Simulation summary

Al2SiO5 in Cmcm / HISS / bulk modulus K: 252 GPa; vs experiment: Al2SiO5 (sillimanite, Pnma): bulk modulus = 164 GPa (298 K)
InMg3Pb2Pd2Ru in Amm2, #38 / PET-MAD-S 1.6 (machine-learned potential) / bulk modulus K: 83 GPa
Cd5Se4Te4Zn3 in Cm, #8 / Stillinger-Weber (force field) / bulk modulus K: 55 GPa
Mg3La3IrPd2 in P-62m / PET-OMat-S (machine-learned potential) / bulk modulus K: 63 GPa
CdS4SiTl2 in I-42m, #121, with the lattice vectors of Tl2CdGeS4 / DFT (r2SCAN) / bulk modulus K: 31 GPa
LuO6SbSr2 in C2/m, #12 / DFT (PBEsol) / bulk modulus K: 148 GPa
BHf4P3 in Pm-3m, #221 / vdW-DF3-opt1 / bulk modulus K: 162 GPa
MoN in P63/mmc, #194 / SevenNet-0 (machine-learned potential) / bulk modulus K: 345 GPa; vs experiment: MoN (δ, hexagonal): bulk modulus = 345 GPa
CsUF6 in R-3 / DFT (r2SCAN) (remark: doubtful) / bulk modulus K: 14 GPa
Al2N8Sc3Y3 in R3m, #160 / PET-OMAD-S (machine-learned potential) / bulk modulus K: 191 GPa
Au2InNi in I4/mmm, #139 / SevenNet-l3i5 (machine-learned potential) / bulk modulus K: 135 GPa
Cu15Pd in P-6m2, #187 / EAM (force field) / bulk modulus K: 136 GPa
Al2Te2S3 in C2/m / MACE-MPA-0+D3(BJ) (machine-learned potential) / bulk modulus K: 13 GPa
CrMn2Pt in Fm-3m, #225 / DFT (PBEsol) (remark: doubtful) / bulk modulus K: 143 GPa
Hg2MgSe3 in Cc, #9 / DFT (r2SCAN) / bulk modulus K: 50 GPa
ClISr in C2/m, #12 / rev-vdW-DF2 / bulk modulus K: 22 GPa